(010) Ta3CN2 surface [Amm2, No. 38], 4.5 Å thin film / r²SCAN / γ_surf: 3.70 J m⁻²
(110) rock-salt LiCl surface, 5.4 Å thin film / WC (remark: doubtful: it includes the strain energy of another functional's geometry) / γ_surf: 0.41 J m⁻²
(001) face-centered cubic Ir surface, 15.3 Å thin film / GGA-PBE (remark: doubtful: it includes the strain energy of another functional's geometry) / γ_surf: 2.91 J m⁻²
(010) NbPt2 surface [Immm, No. 71], 5.9 Å thin film / GGA-PBE (remark: doubtful: it includes the strain energy of another functional's geometry) / γ_surf: 2.83 J m⁻²
4H-Au [P63/mmc], (0001) surface, 7.2 Å film / EAM (force field) / γ_surf: 0.79 J m⁻² [measured: Au (Fm-3m): mean surface energy = 1.41 J/m² (at melting point, in vacuum, zero creep)]
(110) LiAgTe surface [F-43m, No. 216], 9.2 Å thin film / PBE+D3(BJ) (remark: doubtful: it includes the strain energy of another functional's geometry) / γ_surf: 0.51 J m⁻²
InScN2 [P3m1], (11-20) surface, 5.3 Å film / PET-OMAD-S (machine-learned potential) / γ_surf: 1.55 J m⁻²
(11-20) PbSiC2 surface [R3m, No. 160], 3.4 Å thin film / GGA-PBE / γ_surf: 0.96 J m⁻²
Ba [Fm-3m], (111) surface, 7.1 Å film / GGA-PBEsol / γ_surf: 0.35 J m⁻²
(101) Co2B surface [I4/mcm, No. 140], 6.5 Å thin film / DFT-LDA (remark: doubtful: it includes the strain energy of another functional's geometry) / γ_surf: 3.62 J m⁻²
(11-20) wurtzite CdS surface [P63mc, No. 186], 4.1 Å thin film / PBE+D3 (remark: doubtful: it includes the strain energy of another functional's geometry) / γ_surf: 0.48 J m⁻²
ScNbC2 [R-3m], (11-20) surface, 8.0 Å film / GGA-PBE / γ_surf: 2.95 J m⁻²
(11-20) KLuF4 surface [R-3m, No. 166], 5.8 Å thin film / MACE-MPA-0 (machine-learned potential) / γ_surf: 0.33 J m⁻²
(110) AuIn4 surface [Ccce, No. 68], 5.6 Å thin film / PET-OMat-S (machine-learned potential) / γ_surf: 0.35 J m⁻²
(101) KInTe2 surface [I4/mcm, No. 140], 11.4 Å thin film / GGA-PBE / γ_surf: 0.28 J m⁻²
Hf4AgCu [C2/m], (100) surface, 22.7 Å film / PET-MAD-S 1.6 (machine-learned potential) / γ_surf: 2.74 J m⁻²
NiAs-type CrSb [P63/mmc], (10-10) surface, 10.4 Å film / DFT-LDA (remark: doubtful: it includes the strain energy of another functional's geometry) / γ_surf: 1.23 J m⁻²
(11-20) BeZn2S2Se surface [P3m1, No. 156], 3.7 Å thin film / PET-OMat-S (machine-learned potential) / γ_surf: 0.21 J m⁻²
L10 CoPt [P4/mmm], (110) surface, 3.8 Å film / r²SCAN (remark: doubtful: it includes the strain energy of another functional's geometry) / γ_surf: 2.17 J m⁻²
(11-20) ordered Sn0.5Ge0.5S0.5Te0.5 surface [R3m, No. 160], 6.2 Å thin film / GGA-PBEsol / γ_surf: 0.42 J m⁻²
(001) Hf2TaC3 surface [I4/mmm, No. 139], 20.6 Å thin film / GGA-PBE / γ_surf: 1.66 J m⁻²
(010) W3GeSi5 surface [Fmm2, No. 42], 6.9 Å thin film / GGA-PBE / γ_surf: 2.30 J m⁻²
(110) chalcopyrite CuInS2 surface [I-42d, No. 122], 3.9 Å thin film / r²SCAN (remark: doubtful: it includes the strain energy of another functional's geometry) / γ_surf: 0.44 J m⁻²
zinc-blende GaP [F-43m], (110) surface, 13.5 Å film / GGA-PBEsol / γ_surf: 0.89 J m⁻² [measured: surface energy = 1.9 J/m² (zinc-blende, (110) face)]
InGaBP3 [P3m1], (11-20) surface, 3.7 Å film / PW91 (remark: doubtful: it includes the strain energy of another functional's geometry) / γ_surf: 0.28 J m⁻²
(100) delta′-Ti2N surface, 8.2 Å thin film / GGA-PBEsol / γ_surf: 2.09 J m⁻²
(0001) corundum-type In2O3 surface, 4.9 Å thin film / GGA-PBE / γ_surf: 1.06 J m⁻²
(11-20) SiC surface [R-3m, No. 166], 4.6 Å thin film / GGA-PBE / γ_surf: 2.24 J m⁻² [measured: SiC (phase not stated): mean surface energy = 2.8 J/m² (ceramic)]
WMoSi4 [Cmmm], (100) surface, 9.0 Å film / GGA-PBEsol / γ_surf: 2.49 J m⁻²
NaBeAs [P63/mmc], (11-20) surface, 5.7 Å film / r²SCAN / γ_surf: 0.93 J m⁻²
(110) chalcopyrite CuInSe2 surface [I-42d, No. 122], 6.1 Å thin film / GGA-PBEsol / γ_surf: 0.39 J m⁻²
(11-20) Y2O2Se surface [P-3m1, No. 164], 7.7 Å thin film / DFT-LDA (remark: doubtful: it includes the strain energy of another functional's geometry) / γ_surf: 1.29 J m⁻²